First-principles data

r2SCAN meta-GGA gives Cu₂GaMgS₄ (space group I-42m) a formation enthalpy of -0.81 eV per atom.

r2SCAN meta-GGA predicts that GaY₃Zn₂ (space group P4/mmm) has a formation enthalpy of -0.48 eV per atom.

r2SCAN meta-GGA predicts that CaGa₄Mg₃ (space group P4/mmm) has a formation enthalpy of -0.23 eV per atom.

r2SCAN+U gives Ba₂Cu₂NbNdO₈ (space group P4/mmm) a formation enthalpy of -2.66 eV per atom.

r2SCAN+rVV10 predicts that BrNbO₂ (space group Pnma) has a formation enthalpy of -2.37 eV per atom.

r2SCAN meta-GGA predicts that GaGeKO₄ (space group P31c) has a formation enthalpy of -2.01 eV per atom.

r2SCAN+rVV10 predicts that BaO₂Tl₂ (space group R-3m) has a formation enthalpy of -1.55 eV per atom.

r2SCAN+rVV10 gives Ag2BiCl6 (space group P42/mnm) a formation enthalpy of -0.87 eV per atom.